With r2SCAN+D3(BJ), we obtain for tetragonal MgSnO3 (magnesium metastannate) (space group P4mm, no. 99) (with the lattice vectors of MgTiO3) (remark: doubtful) a directional harmonic mean hole mass ⟨1/m_h*⟩⁻¹ of 2.152 m0.